Simulation summary

## Sb4Te2S (R-3m)
r2SCAN+rVV10 results
K0: 31 GPa

## CaGa2Te4 (Cccm)
r2SCAN+rVV10 results
K0: 31 GPa